| Compound | Functional | Remark | Result |
|---|---|---|---|
| AlGaAs$_2$ (001) with a LaPt$_2$ overlayer | r²SCAN with HSE06 band edges | this method failed its lab check | Schottky barrier height for electrons 0.66 eV; Schottky barrier height for holes 1.08 eV |
| MoO$_3$ (100) (Pnma) grown on Pr$_2$O$_2$Te (102) (I4/mmm) | r²SCAN+rVV10 | - | ideal work of separation (W$_{sep}$) 0.69 J/m2; d$_{min}$ (film–substrate) 2.44 Å; interface dipole barrier 2.66 eV |
| CuPd (110)–SrO (001) interface | r²SCAN+rVV10 | this method failed a lab check: a work of adhesion's change between two substrates | separation work 1.15 J/m2; W$_{ad}$ (capped at 2γ_metal) 1.15 J/m2; contact angle 114 degrees |
| AlAs (110) (F$\bar{4}$3m) on an AlInAs$_2$ (112) (P$\bar{4}$m2) [zincblende (110)] substrate | r²SCAN+rVV10 with dielectric-dependent hybrid r²SCAN band edges | not checked against measurements | VBO (AlAs relative to AlInAs$_2$) -0.53 eV; CBO (AlAs relative to AlInAs$_2$) 0.12 eV |
| La$_4$Ti$_3$O$_{12}$ (0001) (R$\bar{3}$) grown on KPrTe$_2$ (0001) (R$\bar{3}$m) | r²SCAN+rVV10 | - | ideal work of separation (W$_{sep}$) 0.77 J/m2; d$_{min}$ (film–substrate) 2.51 Å; interface dipole barrier 1.73 eV |
| SrZrO$_3$ (001) (Pnma) grown on NiAl (110) (Pm$\bar{3}$m) | r²SCAN+rVV10 | it rests on a soft mode; this method missed its lab check | out-of-plane static dielectric constant of the film 31.6 |
| TiSi$_2$ (021) (Cmcm)/MoO$_3$ (100) (Pnma) contact | r²SCAN+rVV10 with HSE06 band edges | this method failed a lab check: a barrier's change between two metals on one substrate | Schottky barrier height for electrons 0.16 eV; Schottky barrier height for holes 3.05 eV |
| single-layer HfS$_2$/Sc (0001) | r²SCAN+rVV10 with HSE06 band edges | this method failed a lab check: a barrier's change between two contacts, against spectra | Schottky barrier height for electrons 0.369 eV; Schottky barrier height for holes 1.685 eV |